{"formula": "α-Al2O3", "sg": "R-3c", "case": "N on O's site next to a vacancy of Al, charge -3, C1 symmetry", "xc": "HSE06 at r²SCAN's lattice", "mean distance from N to 3 Al neighbours (for the defect's N) [Å]": 1.851}